When LiNb2O5 (Cmcm, #63) is calculated with r²SCAN, the equilibrium crystal shape (ECS) elongation is 1.07, the flatness of the minimum-surface-energy crystal shape is 1.04, the relative area of the most exposed facet family in the Wulff construction is 23 %, the weighted surface energy of the Wulff shape is 0.90 J/m^2, the energy of formation for a particle 5 nanometres in size is -2.662 eV/atom and the equilibrium morphology sphericity is 0.95. When Ga2SiTe (I-42d, #122) is calculated with r2SCAN+rVV10, the equilibrium crystal shape (ECS) elongation is 1.07, the flatness of the minimum-surface-energy crystal shape is 1, the relative area of the most exposed facet family in the Wulff construction is 36 %, the weighted surface energy of the Wulff shape is 0.85 J/m^2, the energy of formation for a particle 5 nanometres in size is -0.013 eV/atom and the equilibrium morphology sphericity is 0.967. We ran r2SCAN+rVV10 on K3BS3 (P21/c, #14) and found that its equilibrium crystal shape (ECS) elongation is 1.24, its flatness of the minimum-surface-energy crystal shape is 1.23, its relative area of the most exposed facet family in the Wulff construction is 29 %, its weighted surface energy of the Wulff shape is 0.317 J/m^2, its energy of formation for a particle 5 nanometres in size is -1.169 eV/atom and its equilibrium morphology sphericity is 0.89. We ran r²SCAN on Gd3Pd5 (Cmcm, #63) and found that its equilibrium crystal shape (ECS) elongation is 1.04, its flatness of the minimum-surface-energy crystal shape is 1.02, its relative area of the most exposed facet family in the Wulff construction is 30 %, its weighted surface energy of the Wulff shape is 1.253 J/m^2, its energy of formation for a particle 5 nanometres in size is -0.674 eV/atom and its equilibrium morphology sphericity is 0.96. We ran r²SCAN on Hf4SiC2 (Cmcm) and found that its equilibrium crystal shape (ECS) elongation is 1.09, its flatness of the minimum-surface-energy crystal shape is 1.03, its relative area of the most exposed facet family in the Wulff construction is 52.6 %, its weighted surface energy of the Wulff shape is 2.09 J/m^2, its energy of formation for a particle 5 nanometres in size is -0.625 eV/atom and its equilibrium morphology sphericity is 0.89. We ran r2SCAN+rVV10 on BaInPb (P63/mmc) and found that its equilibrium crystal shape (ECS) elongation is 1, its flatness of the minimum-surface-energy crystal shape is 1.163, its weighted surface energy of the Wulff shape is 0.65 J/m^2, its energy of formation for a particle 5 nanometres in size is -0.483 eV/atom and its equilibrium morphology sphericity is 0.92. When K2MgSe2 (Ibam, #72) is calculated with r2SCAN+rVV10, the equilibrium crystal shape (ECS) elongation is 1.53, the flatness of the minimum-surface-energy crystal shape is 1.22, the relative area of the most exposed facet family in the Wulff construction is 28 %, the weighted surface energy of the Wulff shape is 0.393 J/m^2, the energy of formation for a particle 5 nanometres in size is -1.362 eV/atom and the equilibrium morphology sphericity is 0.91. We ran r²SCAN on BaBe2N2 (I4/mcm, #140) and found that its equilibrium crystal shape (ECS) elongation is 1, its flatness of the minimum-surface-energy crystal shape is 1.37, its relative area of the most exposed facet family in the Wulff construction is 42 %, its weighted surface energy of the Wulff shape is 1.04 J/m^2, its energy of formation for a particle 5 nanometres in size is -1.037 eV/atom and its equilibrium morphology sphericity is 0.942. When Y5Bi4Te (I4/m, #87) is calculated with r2SCAN+rVV10, the equilibrium crystal shape (ECS) elongation is 1, the flatness of the minimum-surface-energy crystal shape is 1.002, the relative area of the most exposed facet family in the Wulff construction is 67 %, the weighted surface energy of the Wulff shape is 0.65 J/m^2, the energy of formation for a particle 5 nanometres in size is -1.063 eV/atom and the equilibrium morphology sphericity is 0.81. We ran r²SCAN on InGaO2 (R-3m) and found that its equilibrium crystal shape (ECS) elongation is 1, its flatness of the minimum-surface-energy crystal shape is 1.88, its relative area of the most exposed facet family in the Wulff construction is 33 %, its weighted surface energy of the Wulff shape is 0.836 J/m^2, its energy of formation for a particle 5 nanometres in size is -1.551 eV/atom and its equilibrium morphology sphericity is 0.86. We ran r²SCAN on AgPdF4 (C2/m, #12) and found that its equilibrium crystal shape (ECS) elongation is 1.093, its flatness of the minimum-surface-energy crystal shape is 1.75, its relative area of the most exposed facet family in the Wulff construction is 44 %, its weighted surface energy of the Wulff shape is 0.31 J/m^2, its energy of formation for a particle 5 nanometres in size is -1.358 eV/atom and its equilibrium morphology sphericity is 0.83. We ran r2SCAN+rVV10 on Sr3Mg7Sn4 (C2/m, #12) and found that its equilibrium crystal shape (ECS) elongation is 1, its flatness of the minimum-surface-energy crystal shape is 1.073, its relative area of the most exposed facet family in the Wulff construction is 17 %, its weighted surface energy of the Wulff shape is 0.82 J/m^2, its energy of formation for a particle 5 nanometres in size is -0.293 eV/atom and its equilibrium morphology sphericity is 0.96. When Ni2Pt3 (P-1, #2) is calculated with r²SCAN, the equilibrium crystal shape (ECS) elongation is 1.02, the flatness of the minimum-surface-energy crystal shape is 1.01, the weighted surface energy of the Wulff shape is 1.81 J/m^2, the energy of formation for a particle 5 nanometres in size is 0.117 eV/atom and the equilibrium morphology sphericity is 0.91. When Hf6N5 (C2/m, #12) is calculated with r²SCAN, the equilibrium crystal shape (ECS) elongation is 1.02, the flatness of the minimum-surface-energy crystal shape is 1.01, the relative area of the most exposed facet family in the Wulff construction is 66 %, the weighted surface energy of the Wulff shape is 1.66 J/m^2, the energy of formation for a particle 5 nanometres in size is -1.546 eV/atom and the equilibrium morphology sphericity is 0.82. We ran r2SCAN+rVV10 on Tl3NbSe4 (I-43m) and found that its equilibrium crystal shape (ECS) elongation is 1, its flatness of the minimum-surface-energy crystal shape is 1, its relative area of the most exposed facet family in the Wulff construction is 89 %, its weighted surface energy of the Wulff shape is 0.263 J/m^2, its energy of formation for a particle 5 nanometres in size is -0.612 eV/atom and its equilibrium morphology sphericity is 0.93. When Hf4N (Pm-3m) is calculated with r²SCAN, the equilibrium crystal shape (ECS) elongation is 1, the flatness of the minimum-surface-energy crystal shape is 1, the relative area of the most exposed facet family in the Wulff construction is 53.6 %, the weighted surface energy of the Wulff shape is 1.93 J/m^2, the energy of formation for a particle 5 nanometres in size is -0.481 eV/atom and the equilibrium morphology sphericity is 0.93. We ran r2SCAN+rVV10 on CuSe (Cmcm, #63) (remark: with most of the surface rearranged) and found that its equilibrium crystal shape (ECS) elongation is 1.03, its flatness of the minimum-surface-energy crystal shape is 1, its relative area of the most exposed facet family in the Wulff construction is 29 %, its weighted surface energy of the Wulff shape is 0.497 J/m^2, its energy of formation for a particle 5 nanometres in size is -0.092 eV/atom and its equilibrium morphology sphericity is 0.92. We ran r²SCAN on Li3URh4 (P4/mmm, #123) and found that its equilibrium crystal shape (ECS) elongation is 1, its flatness of the minimum-surface-energy crystal shape is 1.16, its relative area of the most exposed facet family in the Wulff construction is 40 %, its weighted surface energy of the Wulff shape is 1.136 J/m^2, its energy of formation for a particle 5 nanometres in size is -0.290 eV/atom and its equilibrium morphology sphericity is 0.94. We ran r²SCAN on ScZrSn (P4/nmm) and found that its equilibrium crystal shape (ECS) elongation is 1, its flatness of the minimum-surface-energy crystal shape is 1.645, its relative area of the most exposed facet family in the Wulff construction is 40 %, its weighted surface energy of the Wulff shape is 1.17 J/m^2, its energy of formation for a particle 5 nanometres in size is -0.387 eV/atom and its equilibrium morphology sphericity is 0.87. We ran r²SCAN on ErCuW2O8 (P2/c, #13) and found that its equilibrium crystal shape (ECS) elongation is 1.366, its flatness of the minimum-surface-energy crystal shape is 1.2, its relative area of the most exposed facet family in the Wulff construction is 29 %, its weighted surface energy of the Wulff shape is 0.62 J/m^2, its energy of formation for a particle 5 nanometres in size is -2.416 eV/atom and its equilibrium morphology sphericity is 0.88. We ran r2SCAN+rVV10 on LaGa2 (P6/mmm, #191) and found that its equilibrium crystal shape (ECS) elongation is 1, its flatness of the minimum-surface-energy crystal shape is 1.066, its weighted surface energy of the Wulff shape is 1.19 J/m^2, its energy of formation for a particle 5 nanometres in size is -0.592 eV/atom and its equilibrium morphology sphericity is 0.91. We ran r2SCAN+rVV10 on CuIn2Se4 (I-4, #82) (remark: with most of the surface rearranged) and found that its equilibrium crystal shape (ECS) elongation is 1.14, its flatness of the minimum-surface-energy crystal shape is 1, its relative area of the most exposed facet family in the Wulff construction is 22 %, its weighted surface energy of the Wulff shape is 0.50 J/m^2, its energy of formation for a particle 5 nanometres in size is -0.398 eV/atom and its equilibrium morphology sphericity is 0.97. When β-Ni2As2O7 is calculated with r²SCAN, the equilibrium crystal shape (ECS) elongation is 1.25, the flatness of the minimum-surface-energy crystal shape is 1.113, the relative area of the most exposed facet family in the Wulff construction is 36 %, the weighted surface energy of the Wulff shape is 0.75 J/m^2, the energy of formation for a particle 5 nanometres in size is -1.205 eV/atom and the equilibrium morphology sphericity is 0.91. We ran r2SCAN+rVV10 on Sc5Sb2 (Cmcm, #63) and found that its equilibrium crystal shape (ECS) elongation is 1.01, its flatness of the minimum-surface-energy crystal shape is 1.123, its weighted surface energy of the Wulff shape is 1.18 J/m^2, its energy of formation for a particle 5 nanometres in size is -0.539 eV/atom and its equilibrium morphology sphericity is 0.91.